## Na2Se3Sn (No. 36)
DD-RSH-CAM with spin-orbit coupling results
computed DD-RSH-CAM direct–fundamental gap difference Eg,dir − Eg: 0.00 eV

## B2CaS4 (No. 82)
DD-RSH-CAM results
computed DD-RSH-CAM direct–fundamental gap difference Eg,dir − Eg: 0.25 eV

## tetragonal bismuth oxybromide
DD-RSH-CAM with spin-orbit coupling results
computed DD-RSH-CAM direct–fundamental gap difference Eg,dir − Eg: 0.21 eV

## ClF6Li3 (No. 8)
DD-RSH-CAM results
computed DD-RSH-CAM direct–fundamental gap difference Eg,dir − Eg: 0.10 eV

## NP3Se3 (No. 146)
DD-RSH-CAM with spin-orbit coupling results
computed DD-RSH-CAM direct–fundamental gap difference Eg,dir − Eg: 0.24 eV

## potassium tetrachloroiodate (KICl4) (No. 140)
DD-RSH-CAM with spin-orbit coupling results
computed DD-RSH-CAM direct–fundamental gap difference Eg,dir − Eg: 0.00 eV

## CaF8Pb3 (No. 221)
DD-RSH-CAM with spin-orbit coupling results
computed DD-RSH-CAM direct–fundamental gap difference Eg,dir − Eg: 0.17 eV

## rubidium hydrogen selenide (RbHSe) (No. 26)
DD-RSH-CAM with spin-orbit coupling results
computed DD-RSH-CAM direct–fundamental gap difference Eg,dir − Eg: 0.00 eV

## H3NaSe2 (No. 4)
DD-RSH-CAM with spin-orbit coupling results
computed DD-RSH-CAM direct–fundamental gap difference Eg,dir − Eg: 0.00 eV

## BaLiSb (No. 187)
DD-RSH-CAM with spin-orbit coupling results
computed DD-RSH-CAM direct–fundamental gap difference Eg,dir − Eg: 0.08 eV

## Al2In2O10Si3 (No. 43)
DD-RSH-CAM with spin-orbit coupling results
computed DD-RSH-CAM direct–fundamental gap difference Eg,dir − Eg: 0.12 eV

## H2Rb2SeTe (No. 6)
DD-RSH-CAM with spin-orbit coupling results
computed DD-RSH-CAM direct–fundamental gap difference Eg,dir − Eg: 0.00 eV

## Ag2CdI2Te (No. 44)
DD-RSH-CAM with spin-orbit coupling results
computed DD-RSH-CAM direct–fundamental gap difference Eg,dir − Eg: 0.00 eV

## BeTe (F-43m)
DD-RSH-CAM with spin-orbit coupling results
computed DD-RSH-CAM direct–fundamental gap difference Eg,dir − Eg: 1.76 eV

## ISSc (No. 59)
DD-RSH-CAM with spin-orbit coupling results
computed DD-RSH-CAM direct–fundamental gap difference Eg,dir − Eg: 0.13 eV

## As3ClGa4S (No. 31)
DD-RSH-CAM with spin-orbit coupling results
computed DD-RSH-CAM direct–fundamental gap difference Eg,dir − Eg: 0.00 eV